## [Co(NH₃)(OH)(H₂O)₄]²⁺(aq), octahedral, singlet
ωB97M-V/SMD//B3LYP-D4 with no outer waters results
q_IAO(Co): 1.45 e
intrinsic atomic orbital charge on the ammonia ligand: 0.34 e
average IAO charge per water ligand: 0.19 e
partial charge on the hydroxide ligand from intrinsic atomic orbital analysis: -0.54 e
most positive IAO partial charge among the hydrogen atoms: 0.449 e

## fcc Cu(111) / 4 atomic planes of fcc Rh(111) / fcc Cu(111) junction, listed from the bottom up, strained by up to 3.9%, close-packed rows parallel, the two leads aligned
r2SCAN meta-GGA results
remark: an idealized interface
lower copper net Bader charge per unit area: 1.4 e/nm²
net Bader charge per unit area of the Rh: -2.9 e/nm²
net charge per unit area of the top Cu from Bader analysis: 1.4 e/nm²

## NH₃ on a-SiO₂ with 2.1 OSiMe3 and 2.1 OH per nm², coverage 0.69 per nm², intact
ωB97M-V//r²SCAN+rVV10 results
remark: not checked against measurements; distant slab atoms move, so it may depend on the cell's size; one small patch, and a learned potential made the glass; the surface is metastable, as it has a lower form
adsorption energy, defined as E(adsorbate/surface) − E(surface) − E(free adsorbate): -0.66 eV

## wurtzite GaN alloyed with Mg at 4.17% of the metal sites and O at 4.17% of the non-metal sites, stress-free, one quasi-random Ga46Mg2N46O2 cell, uniform polarization reversal through the layered hexagonal structure
DFT-LDA results
remark: not checked against measurements
polarization reversal barrier: 442.0 meV per formula unit
ΔE between final and initial polarization states, E_final − E_initial, with dopants kept on their original sites: 0.4 meV per formula unit

## a free-standing (001) film of 6 cation layers cut from polar orthorhombic (Pca21) ZrO2, polar axis c, with 2 × (O replaced by NH) on each face per 27 Å² cell, faces named by its polarization as cut
r²SCAN+rVV10 results
remark: not checked against measurements; the film left that phase as it relaxed, and what it became depends on the search
average Bader charge per cation in cation layer 1 from the P+ surface: 2.53 e
average Bader charge per cation in cation layer 2 from the P+ surface: 2.65 e
average Bader charge per cation in cation layer 3 from the P+ surface: 2.68 e
average Bader charge per cation in cation layer 4 from the P+ surface: 2.68 e
average Bader charge per cation in cation layer 5 from the P+ surface: 2.65 e
average Bader charge per cation in cation layer 6 from the P+ surface: 2.53 e

## gaseous GeMeBr3⁻, doublet, anion of: tribromo(methyl)germane
ωB97X-D3(BJ) results
germanium–carbon distance: 1.967 Å
min. Ge-Br distance (centre to ligand): 2.405 Å
maximum Ge–Br distance (central atom to ligand): 2.535 Å
smallest Br–Ge–Br bond angle: 106 deg
maximum bond angle θ(Br-Ge-Br): 142 deg
smallest Br–Ge–C valence angle: 97 deg

## rock-salt TaC (Fm-3m), interstitial B, in the lowest form on its migration path
RPBE results
remark: a rival form or path lies close; not checked against measurements
minimum principal component of the elastic dipole tensor (positive = expansive): 10.4 eV
median of the three elastic dipole tensor eigenvalues (positive when the crystal tends to expand): 10.4 eV
largest eigenvalue of the defect force-dipole tensor (positive when the defect expands the lattice): 25.4 eV

## a 4-atom Cu cluster on bare TiC(100), lowest form found, unreacted with the surface
DFT (PBEsol) results
remark: the same calculation in r2SCAN+rVV10 missed its lab check
Eb = [n E_adatom/slab − E_cluster/slab − (n − 1) E_slab]/n: 0.75 eV
dissociation energy for loss of one atom as an isolated adatom: 1.17 eV
energy per metal atom referenced to the bulk phase of the metal: 0.70 eV
Eb/n relative to isolated gas-phase atoms (positive = bound): 3.38 eV
reaction energy for dissociation into adsorbed fragments of 2 and 2 atoms: 1.56 eV

## electron-induced heterolytic cleavage LaBr₂ → LaBr⁺ + Br⁻ in the gas phase
PBE0-D3(BJ)//ωB97X-D3(BJ) results
remark: not checked against measurements
0 K thermochemical limit for the reaction: 6.97 eV

## the gas-phase reaction Al(CH3CH(CH2)CH3)2(CH3) → Al(CH3CH(CH2)CH3)(CH3CHCH2)(CH3) + CH3
a collision-limit estimate on ωB97M-V//PBE0-D3(BJ) with Lindemann falloff results
remark: not checked against measurements
upper bound on the rate constant as log10(k/s⁻¹), 300 °C, 100 Pa N₂: -10.2

## beta-trisilicon tetranitride, Mg-O pair (Mg(Si)–O(N)), charge +1, spin 1, on the N site with 3 Si at a mean 1.74 Å, about C1 symmetry, nucleus: Si with 4 N at 1.71 to 1.74 Å, 4.12 Å from the atom with the most spin
DD-PBE0 on HSE06 geometries results
N↑ − N↓ in the atom's Voronoi cell: -0.002 electrons

## aluminium nitride, Ge-vacancy pair (Ge(Al)–v(N)), charge 0, atom: N with 3 Al at 1.88 to 1.89 Å and 1 Ge at 1.97 Å, 2.0 Å from the defect
r²SCAN ΔSCF results
remark: such values missed their lab check
ΔBE(N 1s) vs. defect-free bulk: -0.13 eV
initial-state component of the nitrogen 1s XPS chemical shift, referenced to the defect-free host: 0.28 eV
final-state contribution to the N 1s core-level shift relative to the perfect crystal: -0.41 eV